Calculated properties

| Crystal | Symmetry | Functional | Result |
|---|---|---|---|
| C8H20I4N2Pb | P21/c | r²SCAN+rVV10 | electron effective mass along b 0.25 mₑ; electron effective mass me* along the c direction 0.25 mₑ |
| RbHg2MnBr8 | #2 | r²SCAN+U+rVV10 | electron mass 7° off the [110] direction 0.80 mₑ; electron mass 15° off the [1−11] direction 2.5 mₑ; me* at 19° from the ab-plane normal 4.7 mₑ |
| Ba3GdInS6 | #167 | r²SCAN+rVV10 | electron eff. mass (ab plane) 1.7 mₑ; electron effective mass me* along the c direction 0.46 mₑ |
| Cs2YPu3O12 | #12 | DFT-r2SCAN | me* at 21° from the ab-plane normal 2.4 mₑ; electron effective mass along b 8.5 mₑ; effective mass of electrons in the [10−1] direction 30 mₑ |
| CaLaGaO4 | #62 | DFT-r2SCAN | a-axis electron effective mass 0.48 mₑ; electron effective mass me* along the c direction 0.49 mₑ; electron effective mass along b 0.52 mₑ |
| HoMnO3 | P63cm | r²SCAN+U | electron eff. mass (ab plane) 0.70 mₑ; electron effective mass me* along the c direction 12 mₑ |
| SrGa3Al9O19 | #194 | DFT-r2SCAN | electron eff. mass (ab plane) 0.42 mₑ; electron effective mass me* along the c direction 0.68 mₑ |
| NiS6F2 | #12 | r²SCAN+rVV10 | electron mass 10° off the [10−1] direction 3.8 mₑ; electron effective mass along b 4.5 mₑ; me* at 32° from the ab-plane normal 12 mₑ |